Computed values

| Compound | Symmetry | Case | Functional | Remark | Result |
|---|---|---|---|---|---|
| low-density a-InGaZnO4 model with ρ = 5.24 g·cm⁻³ | - | Ga atom (bonded to 4 O at 1.78 to 1.92 Å), quenched, defect-free, sample ID 4 | r²SCAN with semicore states | such values missed their lab check; a learned potential made the glass | quadrupole coupling C_Q of ⁷¹Ga -29.0 MHz |
| alpha-quartz SiO2 | P3221 | Zn on Si's site | r²SCAN with HSE06 band edges | a further charge may be stable | highest stable charge 0.00 e; lowest stable charge -2 e |
| Cl⁺ elimination from C2F3Cl⁺ in vacuum to yield C2F3 | - | parent molecule: chlorotrifluoroethylene | ωB97M-V//ωB97X-D3(BJ) | not checked against measurements | dissociation energy at 0 K 7.70 eV |
| isolated slab with 3 metal-atom layers built from bulk P21/c ZrO2 in the (-111) orientation | - | double-sided H2O adsorption, 4 per side per 44 Å² cell | HSE06 on r²SCAN+rVV10 geometries | not checked against measurements; some molecules are loosely bound and turn easily; sensitive to the arrangement of H; the k-mesh can miss a band edge | electron affinity (from the bulk band edge, face with the higher vacuum level) 2.05 eV; electron affinity (from the bulk band edge, face with the lower vacuum level) 1.14 eV |
| monoclinic HfO2 | P21/c | C on O's site next to Mg on Hf's site, charge +2, on the O site with 3 Hf at 2.04 to 2.14 Å, atom: Mg with 6 O at 1.96 to 2.44 Å and 1 C at 2.34 Å, part of the defect | r²SCAN | - | Bader charge of Mg (ground state) 1.68 e |
| gas-phase dissociative electron attachment e⁻ + InMe2(NEt2) → InMe(NEt2)⁻ + CH3 | - | - | PBE0-D3(BJ)//ωB97X-D3(BJ) | not checked against measurements | thermochemical threshold energy at 0 K 1.09 eV |
| reaction Al(acac)(CH3)* → Al(acac)* + CH3* on Al/Co-terminated CoAl(110) | - | acac: acetylacetonate | harmonic transition-state theory on optB88-vdW//rev-vdW-DF2 | the same calculation in rev-vdW-DF2 missed its lab check on barriers; the program warned about an electronic state | log10 of the forward rate constant in s⁻¹ (200 °C) 8.2; log10 of the forward rate constant in s⁻¹ (300 °C) 9.3; log10 of the forward rate constant in s⁻¹ (400 °C) 10.1 |
| Al7Ca3Cu2 | R-3m | r2SCAN lattice parameters and atomic positions | GGA-PBEsol | - | product ρλ of resistivity and mean free path (constant mean free path, along a) 13.1 ×10⁻¹⁶ Ω m²; product ρλ of resistivity and mean free path (constant mean free path, along c) 23.6 ×10⁻¹⁶ Ω m²; product ρλ of resistivity and mean free path (constant mean free path, from the conductivity's mean over directions) 15.4 ×10⁻¹⁶ Ω m² |
| amorphous gallium zinc oxide with an atomic Ga:Zn ratio of 1:5 | - | O atom (bonded to 4 Zn; 3.96 Å from the defect) at interstitial H (charge +1; as a hydroxyl; nearest metals Zn at 2.4 Å, Zn at 2.6 Å, Zn at 2.6 Å, Zn at 3.0 Å and Ga at 3.0 Å) | r²SCAN | not checked against measurements; a learned potential made the glass; without the cell's charged background, about 0.2 eV higher per unit of positive charge; with the core hole its sign may differ | initial-state O 1s binding-energy shift (relative to its element's mean in the defect-free film) -0.01 eV; initial-state O 1s binding-energy shift (relative to the same atom without the defect) 0.13 eV |
| zinc interstitial in amorphous Al3O3N | - | charge state 0, averaged over the lowest-energy site in each cell | HSE06 on r²SCAN geometries | not checked against measurements; a learned potential made the glass | solution energy (against a free Zn atom) 1.13 eV |
| O interstitial in amorphous In-Zn-O (In:Zn = 1:3) | - | at a site where it rests at charge 0 as a peroxide ion, with O bonded to Zn at 1.94 Å, Zn at 2.09 Å, In at 2.42 Å, and O bonded to Zn at 2.01 Å, In at 2.16 Å, Zn at 2.50 Å | r²SCAN | a learned potential made the glass; not checked against measurements, and a related check on crystals missed; one site in one model | transition level above valence band (0/-2) 0.63 eV |
| one cadmium atom on an unsupported, defect-free monolayer of 1H-TaS2 | - | transition state for permeation through the layer | rev-vdW-DF2 | - | deformation energy of the sheet 5.64 eV |
| gas-phase dissociative electron attachment e⁻ + WF5(OEt) → WF4(OEt) + F⁻ | - | - | PBE0-D3(BJ)//ωB97X-D3(BJ) | not checked against measurements | thermochemical threshold energy at 0 K 1.70 eV |
| a-Al2O3 with a surface OH coverage of 7.2 per nm² | - | reaction O-H* + WF6 → O-WF5* + HF at a full inhibitor layer of bis(dimethylamino)dimethylsilane (bound by SiMe2(NMe2)2 + H* → SiC4H12N* + C2H7N; 1.8 per nm²), 1.11 nm² periodic slab, gas held at 10 Pa | transition-state theory on optB88-vdW//r²SCAN+rVV10 | not checked against measurements; from a constrained structure, not a true saddle; one patch of a glass that a learned potential made; the slab has a lower form; the top may be a constrained point on the way into the layer; with estimated vibrations | log10 of the rate constant of the reaction from the adsorbed state in s⁻¹ (400 °C) 7.5 |
| bare Ru(0001) | - | (1,3-cyclohexadiene)(p-cymene)ruthenium adsorbed, 1.01 nm² cell | transition-state theory on rev-vdW-DF2//r²SCAN+rVV10 | this method missed its lab check on desorption; crowded by its periodic images; the adsorbed molecule has a nearly broken bond | Arrhenius activation energy of molecular desorption (250 °C) 2.82 eV; log10 of the rate constant of molecular desorption in s⁻¹ (150 °C) -14.3; log10 of the rate constant of molecular desorption in s⁻¹ (250 °C) -7.9; log10 of the rate constant of molecular desorption in s⁻¹ (350 °C) -3.5; log10 of the rate constant of molecular desorption in s⁻¹ (450 °C) -0.4 |
| V2P (divanadium phosphide) | Pnma | DFT-r2SCAN optimised structure, b0 < a0 < c0 | LAK | - | product ρλ of resistivity and mean free path (constant mean free path, along a) 10.5 ×10⁻¹⁶ Ω m²; product ρλ of resistivity and mean free path (constant mean free path, along b) 13.3 ×10⁻¹⁶ Ω m²; product ρλ of resistivity and mean free path (constant mean free path, along c) 13.9 ×10⁻¹⁶ Ω m²; product ρλ of resistivity and mean free path (constant mean free path, from the conductivity's mean over directions) 12.4 ×10⁻¹⁶ Ω m² |
| bare W(110) surface | - | reaction Hf(OtBu)4 → Hf(OtBu)3* + OtBu* (Hf(OtBu)4 = tetrakis(tert-butoxo)hafnium) at a full inhibitor layer of ethanol (bound by EtOH → C2H5O* + ½ H2; 6.7 per nm²), less one molecule per cell,, 1.48 nm² periodic slab, gas held at 10 Pa | transition-state theory on optB88-vdW//r²SCAN+rVV10 | not checked against measurements; a higher saddle may lie on the way; a product has no bond to the surface, and might desorb; an inhibitor lifts off the surface, over an unknown barrier; from a constrained structure, not a true saddle; includes a rearrangement of the surface; the inhibitors move aside, over an unknown barrier; the product can fall back, so it assumes a further step that takes 1 s; the reference layer relaxed to a lower form; with estimated vibrations | log10 of the net rate per site in s⁻¹, ignoring competing reactions (150 °C) -26.3; log10 of the net rate per site in s⁻¹, ignoring competing reactions (250 °C) -25.5; log10 of the net rate per site in s⁻¹, ignoring competing reactions (350 °C) -24.8 |
| a-MoO3 with 4.1 OH/nm² (Mo native oxide model) | - | reaction O-H* + MoO2(acac)2 → O-MoO(OH)(acac)2* (MoO2(acac)2 = bis(acetylacetonato)dioxomolybdenum), 1.46 nm² periodic slab, gas held at 10 Pa | transition-state theory on r²SCAN+rVV10 | this method missed its lab check on sticking probabilities; an upper limit; from a constrained structure, not a true saddle; one patch of a glass that a learned potential made; the product can fall back, so it assumes a further step that takes 1 s; with estimated vibrations | log10 of the net rate per site in s⁻¹, ignoring competing reactions (150 °C) -13.7; log10 of the net rate per site in s⁻¹, ignoring competing reactions (250 °C) -11.5; log10 of the net rate per site in s⁻¹, ignoring competing reactions (350 °C) -11.5; log10 of the net rate per site in s⁻¹, ignoring competing reactions (450 °C) -12.3 |
| the gas-phase reaction RuCl4 → RuCl3 + Cl | - | - | ωB97M-V//PBE0-D3(BJ) | not checked against measurements; a ground state's spin is unsure | reaction enthalpy at 298 K 232.9 kJ/mol |
| Ti-O bond breaking by H2O in the water-solvated Ti(OH)2F-OTi(OH)3 cluster model of TiO2 | - | extra explicit H2O: 3, medium: pure water, reaction: hydrolysis | LC-ωPBE-D3(BJ)/SMD//B3LYP-D4 | this method missed its lab check; the metal has fewer neighbors than in many solids, so may react far more easily than its film; the metal may hold too few waters; ωB97M-V's barriers on metals are below measured ones; forms with a further bridge, which can be much lower, were left out | Gibbs energy barrier at 25 °C (largest rise from the reactants or any minimum reached first) 41.9 kJ/mol; log10 of the Eyring rate per bond in s⁻¹ (25 °C, in pure water) 5.5 |
| Cu2O(100) with 5.6 bridging OH per nm² (a model of copper's native oxide) versus amorphous SiO2 with 4.1 OH per nm² | - | initial uptake of (cyclopentadienyl)tris(dimethylamido)hafnium with no inhibitor, precursor at 10 Pa | transition-state theory on HSE06-D3(BJ)//r²SCAN+rVV10 (no better than guessing on published processes) | r2SCAN+rVV10 missed its lab check on sticking probabilities; first steps on ideal surfaces, not a film's selectivity; one patch of a glass that a learned potential made; the slab has a lower form; this approach missed its lab check on selectivity | log10 of the uptake rate on oxidised Cu over that on SiO2 (150 °C) 0.0; log10 of the uptake rate on oxidised Cu over that on SiO2 (250 °C) 0.0; log10 of the uptake rate on oxidised Cu over that on SiO2 (350 °C) -0.1 |
| AlN, layered hexagonal, buckling suppressed by constraint, Lu dopant on 33.3% of cation sites | - | on a wurtzite-phase (0001) template at +2% epitaxial strain, single quasirandom Al32Lu16N48 supercell | r²SCAN | not checked against measurements | lattice constant a 3.382 Å; lattice constant c 4.602 Å |
| O-site Cl dopant in amorphous InGaZnO (In/Ga/Zn = 4/2/3) | - | at an O site with original In–O bond lengths of 2.10, 2.11 and 2.18 Å, EF at the CBM, referenced to ½Cl2 and ½O2 | r²SCAN | a learned potential made the glass; not checked against measurements; one site in one model; may include the glass's own relaxation | formation energy (charge +1) 0.84 eV |
| Al(CH3CH(CH2)CH3)Cp adsorbed on Al/Ir-terminated IrAl(110) | - | - | optB88-vdW//rev-vdW-DF2 | the same calculation in rev-vdW-DF2 missed its lab check | formation energy (against Al(s), CH4(g) and H2(g)) 5.19 eV |